DFT results

- pair of neutral He and Ar atoms in vacuum, pair energy minus the sum of the isolated-atom energies, lowest state found: scalar-relativistic LDA (remark: the same calculation in r2SCAN missed its lab check on noble gases' repulsion below 80 eV) two-body interaction energy at 0.05 Å separation 7409.3 eV, two-body interaction energy at 0.07 Å separation 4742.3 eV, two-body interaction energy at 0.1 Å separation 2835.5 eV, two-body interaction energy at 0.125 Å separation 2004.9 eV, two-body interaction energy at 0.15 Å separation 1491.5 eV, two-body interaction energy at 0.2 Å separation 919.4 eV
- pair of neutral Sb and Cs atoms in vacuum, pair energy minus the sum of the isolated-atom energies, lowest state found: scalar-relativistic CCSD(T) (remark: not checked against measurements) two-body interaction energy at 1 Å separation 332.8 eV, two-body interaction energy at 1.1 Å separation 221.2 eV, two-body interaction energy at 1.2 Å separation 151.1 eV, two-body interaction energy at 1.3 Å separation 105.4 eV, two-body interaction energy at 1.4 Å separation 74.38 eV, two-body interaction energy at 1.5 Å separation 52.62 eV